Simulation summary

## an O vacancy near the interface of SiO2 on Si0.75Ge0.25(110) strained to Si, 0.1 Å into the Si0.75Ge0.25 from interface 1, total charge 0, reaction: Si-Si + H2 → Si-H + H-Si
hybrid DFT (HSE06) results
remark: one path at one site in one model; not checked against measurements
forward activation energy: 2.23 eV
E_a,rev: 2.51 eV
reaction energy: -0.28 eV

## regular Si–O bond near the SiO2/GaN interface on the polar faces, 1.3 Å into the amorphous SiO2 from interface 1, the Ga face, (0001), of GaN against SiO2, total charge 0, reaction: Si-O + NH3 → Si-NH2 + H-O
RPBE results
remark: one path at one site in one model; not checked against measurements
forward activation energy: 3.16 eV
E_a,rev: 2.84 eV
reaction energy: 0.32 eV